PET-OMAD-S (machine-learned potential) run on barium molybdenum oxide (Ba3Mo2O7) [I4/mmm] finished: stiffness matrix element C44 = 53.28 GPa
PET-OMat-S (machine-learned potential) run on cadmium copper sulfide (CdCuS2) [R3m] finished: stiffness matrix element C44 = 12.11 GPa, isotropic Poisson ratio (VRH) = 0.391, longitudinal acoustic velocity (polycrystalline average) = 4.190 km/s, transverse wave speed cT in a polycrystalline solid = 1.772 km/s, Debye temperature (elastic) = 214.5 K
PET-OMat-S (machine-learned potential) run on Al2NP [P3m1] finished: stiffness matrix element C44 = 53.93 GPa
MACE-MPA-0 (machine-learned potential) run on Sc2ZnO4 [R3m] finished: stiffness matrix element C44 = 54.71 GPa, isotropic Poisson ratio (VRH) = 0.332, longitudinal acoustic velocity (polycrystalline average) = 7.311 km/s, transverse wave speed cT in a polycrystalline solid = 3.666 km/s, Debye temperature (elastic) = 526.1 K
CHGNet 0.3.0 (machine-learned potential) run on CrNbSe2O10 [P4] finished: stiffness matrix element C44 = 23.64 GPa, isotropic Poisson ratio (VRH) = 0.172, longitudinal acoustic velocity (polycrystalline average) = 4.081 km/s, transverse wave speed cT in a polycrystalline solid = 2.570 km/s, Debye temperature (elastic) = 357.5 K
Stillinger-Weber (force field) run on Hg2STe [R3m] finished: stiffness matrix element C44 = 16.15 GPa, isotropic Poisson ratio (VRH) = 0.356, longitudinal acoustic velocity (polycrystalline average) = 3.004 km/s, transverse wave speed cT in a polycrystalline solid = 1.418 km/s, Debye temperature (elastic) = 154.7 K
MACE-MPA-0 (machine-learned potential) run on lithium bismuth lead oxide (LiBiPb2O6) [R3] finished: stiffness matrix element C44 = 37.22 GPa, isotropic Poisson ratio (VRH) = 0.285, longitudinal acoustic velocity (polycrystalline average) = 3.872 km/s, transverse wave speed cT in a polycrystalline solid = 2.123 km/s, Debye temperature (elastic) = 289.3 K
SevenNet-0 (machine-learned potential) run on ordered CuAl0.5Ga0.5O2 [P-3m1] finished: stiffness matrix element C44 = 24.16 GPa
MS2 run on CsCl-type CsI [Pm-3m] finished: stiffness matrix element C44 = 5.98 GPa [expt.: C44 6.2 GPa (single crystal, 298 K, adiabatic)]
MACE-MPA-0 (machine-learned potential) run on scandium indium aluminum oxide (ScIn2AlO6) [R3] finished: stiffness matrix element C44 = 73.31 GPa, isotropic Poisson ratio (VRH) = 0.298, longitudinal acoustic velocity (polycrystalline average) = 6.934 km/s, transverse wave speed cT in a polycrystalline solid = 3.722 km/s, Debye temperature (elastic) = 545.5 K
PET-OMat-S (machine-learned potential) run on Ni-Au compound Ni3Au5 [P4mm] finished: stiffness matrix element C44 = 49.70 GPa
SevenNet-l3i5 (machine-learned potential) run on ordered Cd0.25Hg0.25Zn0.5S [P3m1], P3m1-type order, 30% pairs of dissimilar atoms finished: stiffness matrix element C44 = 16.16 GPa, largest normal-mode wavenumber at the simulation cell's Brillouin-zone center = 311.4 1/cm, E − E(P3m1 order, 20% unlike pairs) = 1.222 meV atom⁻¹, isotropic Poisson ratio (VRH) = 0.356, longitudinal acoustic velocity (polycrystalline average) = 4.053 km/s, transverse wave speed cT in a polycrystalline solid = 1.918 km/s
SevenNet-0 (machine-learned potential) run on La3Si2N3O4 [I-4m2] finished: stiffness matrix element C44 = 113.2 GPa, isotropic Poisson ratio (VRH) = 0.275, longitudinal acoustic velocity (polycrystalline average) = 6.741 km/s, transverse wave speed cT in a polycrystalline solid = 3.755 km/s, Debye temperature (elastic) = 543.3 K
PET-MAD-S 1.6 (machine-learned potential) run on scandium yttrium gallium nitride (Sc3YGaN5) [R3m] finished: stiffness matrix element C44 = 110.8 GPa
SevenNet-l3i5 (machine-learned potential) run on niobium chromium carbide (NbCrC) [P3m1] finished: stiffness matrix element C44 = 40.01 GPa, isotropic Poisson ratio (VRH) = 0.388, longitudinal acoustic velocity (polycrystalline average) = 6.282 km/s, transverse wave speed cT in a polycrystalline solid = 2.683 km/s, Debye temperature (elastic) = 391.3 K
PET-OMat-S (machine-learned potential) run on Ga5BP6 [P3m1] finished: stiffness matrix element C44 = 46.93 GPa, isotropic Poisson ratio (VRH) = 0.241, calculated Vickers hardness (empirical relation) = 7.847 GPa, longitudinal acoustic velocity (polycrystalline average) = 6.241 km/s, transverse wave speed cT in a polycrystalline solid = 3.644 km/s, Debye temperature (elastic) = 448.7 K